| formula | system | functional | remark | result |
|---|---|---|---|---|
| reaction Ir(Me-amd)(CO)2* → Ir(Me-amd)(CO)* + CO* on Ir(111) precovered with 5.0 C2H5 per nm² | 1.61 nm² cell, Me-amd: N,N'-dimethylacetamidinate | harmonic transition-state theory on RPBE//rev-vdW-DF2 | may be too fast, as any rise to the separated fragments isn't counted; the reactant is unbound in this method, so this means little | log10 of the forward rate constant in s⁻¹ (200 °C) 9.0; log10 of the forward rate constant in s⁻¹ (300 °C) 9.8; log10 of the forward rate constant in s⁻¹ (400 °C) 10.4 |
| reaction Ru(cod)(CO)3* → Ru(cyclo[CCH2CH2CHCHCH2CH2CH])(CO)3* + H* on Ru(0001) precovered with 10.1 H per nm² | 1.59 nm² cell, cod: 1,5-cyclooctadiene | harmonic transition-state theory on r2SCAN+rVV10//rev-vdW-DF2 | the same calculation in rev-vdW-DF2 missed its lab check on clean surfaces' barriers; a bond is so stretched that an adsorbate may be little more than its pieces; a ligand is bound by another atom than usual; the barrier may be far too high, as the path may not begin at the reactant's lowest pose; the search may have missed a lower arrangement of the layer; only an estimate, as no saddle converged; may be too fast, as any rise to the separated fragments isn't counted | log10 of the forward rate constant in s⁻¹ (200 °C) 10.5; log10 of the forward rate constant in s⁻¹ (300 °C) 10.9; log10 of the forward rate constant in s⁻¹ (400 °C) 11.3 |
| elementary step RhCl(CO)2* → Rh(CO)2* + Cl* on NH-covered Rh(211) with 7.5 preadsorbed NH per nm² | surface cell area 1.07 nm² | harmonic transition-state theory on optB88-vdW//rev-vdW-DF2 | the same calculation in rev-vdW-DF2 missed its lab check on clean surfaces' barriers; the layer rearranges into a higher form than its reference, and a lower one may exist; an adsorbed state may be short-lived; may be too fast, as any rise to the separated fragments isn't counted | log10 of the forward rate constant in s⁻¹ (200 °C) 12.5; log10 of the forward rate constant in s⁻¹ (300 °C) 12.5; log10 of the forward rate constant in s⁻¹ (400 °C) 12.5 |
| the reaction Mo(C6H6)* → Mo* + C6H6* on Mo(321) | - | harmonic transition-state theory on r2SCAN+rVV10//rev-vdW-DF2 | the same calculation in rev-vdW-DF2 missed its lab check on barriers; an adsorbate's ring lies on the surface, and has nearly left its metal | log10 of the forward rate constant in s⁻¹ (200 °C) 7.2; log10 of the forward rate constant in s⁻¹ (300 °C) 8.2; log10 of the forward rate constant in s⁻¹ (400 °C) 9.0 |
| the reaction AlH3(N(CH3)3)* → AlH3* + N(CH3)3* on Al/Ni-terminated NiAl(110) precovered with 3.2 PF3 per nm² | 0.94 nm² cell | harmonic transition-state theory on RPBE//rev-vdW-DF2 | no saddle was found on the path; may be too fast, as any rise to the separated fragments isn't counted | log10 of the forward rate constant in s⁻¹ (200 °C) 11.2; log10 of the forward rate constant in s⁻¹ (300 °C) 12.1; log10 of the forward rate constant in s⁻¹ (400 °C) 12.7; log10 of the reaction probability per collision from the gas (300 °C, if the layer doesn't block it) -0.7 |